DFT results

Calculations on defect complex of an oxygen vacancy and an added sulfur atom near the a-SiO<sub>2</sub>/a-InGaZnO<sub>4</sub> heterointerface (model 2) (0.5 Å into the amorphous InGaZnO4 from interface 2) with HISS (remark: one site in one model; the same calculation in HSE06 missed its lab check) yield a trap energy E<sub>T</sub> − E<sub>V</sub> for the +1/0 transition, with respect to the a-InGaZnO<sub>4</sub> valence band of 1.06 eV.

With ωB97M-V//ωB97X-D3(BJ), we obtain for the gas-phase dissociation AgCl(CNMe) → AgCl + CNMe (CNMe: methyl isocyanide) (remark: not checked against measurements) a ΔE<sub>diss</sub>(0 K) of 1.53 eV.

With r2SCAN on r2SCAN+rVV10 geometries, we obtain for a Cl atom (bonded to 3 Mo of the surface; one of 3 alike) of the adsorbed product of the step MoCl3* → MoCl2* + Cl* (earlier: MoCl5 dissociates at its bond to Cl, then the fragment gives Cl to the face) on adsorbate-free Mo (110) facet (coverage 0.89 per nm²) (remark: the product may have lower forms) a ground-state partial charge on Cl from Bader analysis of -0.64 e, a Bader charge on core-ionised Cl, counting the hole's positive charge of -0.11 e, a Bader electron gain ΔN of the adsorbate in response to core ionization (overestimates the transferred charge) of 0.54 and an initial-state ΔBE(Cl 2p3/2) range across like atoms (max − min) of 0.12 eV.

With transition-state theory on rev-vdW-DF2//r2SCAN+rVV10, we obtain for the reaction O-[C4H12NSi]* + Ru(EtCp)(NC4H4) → O-Ru(NC4H4)* + [C4H12NSi]EtCp (Ru(EtCp)(NC4H4) = (ethylcyclopentadienyl)(pyrrolyl)ruthenium) at a full inhibitor layer of bis(dimethylamino)dimethylsilane (bound by SiMe2(NMe2)2 + H* → SiC4H12N* + C2H7N; 2.1 per nm²) on amorphous SiO2 with 4.1 OH per nm² (1.45 nm² cell, gas at 10 Pa) (remark: not checked against measurements; a higher saddle may lie on the way; from a constrained structure, not a true saddle; one patch of a glass that a learned potential made; the slab has a lower form; with estimated vibrations) a log10 of the net turnover frequency in s⁻¹ at 150 °C, neglecting competing reactions of -38.6, a log10 of the net turnover frequency in s⁻¹ at 250 °C, neglecting competing reactions of -31.6 and a log10 of the net turnover frequency in s⁻¹ at 350 °C, neglecting competing reactions of -26.9.